C7H3F2N in P21/m / HSE06+D3 / a: 3.777 Å / unit-cell parameter b: 7.500 Å / unit-cell parameter c: 10.77 Å / density: 1.519 g/cm^3 / ⟨dNN⟩: 1.197 Å / cell angle beta (conventional cell): 94.65 degrees
TiTa₅Ge₃ in R3, No. 146, under biaxial strain of +0.8% in the (0001) plane / r²SCAN / a: 5.778 Å / unit-cell parameter c: 16.86 Å / density: 11.96 g/cm^3 / ⟨dNN⟩: 2.604 Å / d_min(Ti–first shell): 2.589 Å / longest Ti bond length in the first coordination shell: 2.856 Å
LaLu₂TaO₇ in Cmcm, No. 63 / r²SCAN / a: 7.480 Å / unit-cell parameter b: 10.47 Å / unit-cell parameter c: 7.533 Å / density: 8.805 g/cm^3 / ⟨dNN⟩: 2.086 Å / d_min(Ta–first shell): 1.982 Å
Sr₄Al₂Ge₂BiAs in Pm, No. 6 / GGA-PBEsol / a: 7.743 Å / unit-cell parameter b: 4.269 Å / unit-cell parameter c: 9.574 Å / density: 4.538 g/cm^3 / ⟨dNN⟩: 2.739 Å / cell angle beta (conventional cell): 105.5 degrees